Task: estimate the DFT (LDA) result for the (100) surface of BaPd2InAl [P4/nmm] (9.1 Å film).
Answer: mean density of states in a window of roughly ±0.2 eV centred on E_F 0.629 states/eV per atom